First-principles data

[HSE06+D3(BJ)] C9H9ClO3 (space group P21) (remark: doubtful): effective mass of electrons = 7.41 mₑ
[OFR2] CSScY (space group P63mc): enthalpy of formation = -1.48 eV atom⁻¹
[SevenNet-l3i5 (machine-learned potential)] c-In2O3, (111) in-plane biaxial strain of -1.5%: strain energy per atom = 4.306 meV/atom, ⟨σ∥⟩ (tension positive) = -3.421 GPa
[mBEEF] F2H2Sn (space group C2/c) (remark: doubtful: it includes the strain energy of another functional's geometry): enthalpy of formation = -1.21 eV atom⁻¹
[GGA-PBEsol] ordered Ga0.25Al0.75P (space group Pmm2), (100) in-plane biaxial strain of +1.5%: longest Ga bond length in the first coordination shell = 2.387 Å, out-of-plane strain normal to (100) = -0.876 %
[HSE] Bi2O6Sr (space group P-31m), pressure: 5 GPa: effective mass of electrons = 0.40 mₑ
[MACE-MPA-0 (machine-learned potential)] NiRh4Sn3Sr2 (space group P-4m2): cell volume per atom = 21.5 Å³/atom
[r²SCAN] SnS2 (space group Fd-3m): effective mass of electrons = 0.42 mₑ